Simulation summary

MgNi(TeO₃)₂ (C2/c, #15) | r2SCAN+U | Curie Weiss temperature: -14 K
HoHg₃ (P6₃/mmc, #194) | DFT-r2SCAN | electrons per atom (filled shells, Ho 5d): 2.8 | band centre from the Fermi level (filled shells, Ho 5d): -2.51 eV | electrons per atom (filled shells, Hg 5d): 9.9 | band centre from the Fermi level (filled shells, Hg 5d): -7.76 eV
Ba₃FeUSe₆ (R3̄c, #167) | DFT-HSE06 | computed least direct gap: 1.90 eV
NiAuZn (I4mm, #107) | DFT-r2SCAN | electrons per atom (filled shells, Ni 3d): 9.0 | band centre from the Fermi level (filled shells, Ni 3d): -1.43 eV | electrons per atom (filled shells, Au 5d): 9.7 | band centre from the Fermi level (filled shells, Au 5d): -4.98 eV | electrons per atom (filled shells, Zn 3d): 10 | band centre from the Fermi level (filled shells, Zn 3d): -7.56 eV
CrRu₅Al₄ (P4/mmm, #123) | r2SCAN+SOC | magnetic anisotropy constant: 0.83 MJ/m³ | magnetic anisotropy energy: 0.68 meV per magnetic atom
CaScF₅ (C2/c, #15) | DFT-r2SCAN | volume: 15 Å³/atom
K₃Tl₃CdF₈ (R3̄m, #166) | DFT-r2SCAN | electrons per atom (filled shells, K 3p): 6.0 | band centre from the valence band top (filled shells, K 3p): -11.05 eV | electrons per atom (filled shells, Tl 6s): 1.8 | band centre from the valence band top (filled shells, Tl 6s): -2.40 eV | electrons per atom (filled shells, Tl 6p): 0.5 | band centre from the valence band top (filled shells, Tl 6p): -2.65 eV
SrCrThN₄ (P2₁/m, #11) | DFT-r2SCAN | field gradient Vzz (Sr): 4.52 ×10²¹ V/m² | field gradient's asymmetry (Sr): 0.77 | quadrupole coupling size (Sr): 33.3 MHz | highest NQR line (Sr): 5.28 MHz | field gradient Vzz (Cr): -4.93 ×10²¹ V/m² | field gradient's asymmetry (Cr): 0.10